{"formula": "a-InGaZnO4 at a low density of 5.24 g/cm³", "case": "Ga atom (bonded to 4 O; 3.96 Å from the defect) at interstitial H (charge -1; as H on metal; nearest metals In at 1.7 Å, Ga at 2.7 Å, Zn at 3.0 Å, Zn at 3.3 Å and Ga at 3.5 Å)", "xc": "DFT (r2SCAN)", "remark": "not checked against measurements; a learned potential made the glass; usually not the lowest form at this charge; without the cell's charged background, about 0.2 eV higher per unit of positive charge; with the core hole its sign may differ", "initial-state Ga 1s core-level binding energy shift relative to the Ga average in the defect-free film [eV]": 0.32, "Ga 1s binding energy shift in the initial-state approximation, relative to the same atom without the defect [eV]": 0.12}